At the DFT-r2SCAN level, a Zn atom (bonded to 4 O; 3.95 Å from the defect) at an O vacancy holding two H (charge 0; as two H on metals; the missing O was bonded to 2 In, 1 Ga and 1 Zn; nearest metals In at 2.1 Å, Zn at 2.2 Å, Ga at 2.3 Å, In at 2.6 Å and Zn at 3.0 Å) in amorphous form of InGaZnO4 (remark: such values missed their lab check; a learned potential made the glass) shows a ⁶⁷Zn quadrupole coupling constant (C_Q) of 22.6 MHz and a η (EFG) of 0.72.